GaIn5S3Se3 in P3m1, No. 156
functional: LDA
remark: doubtful: it includes the strain energy of another functional's geometry
formation enthalpy: -0.54 eV per atom

Ag2AuPt in P-6m2, No. 187
functional: SOGGA
formation enthalpy: -0.03 eV per atom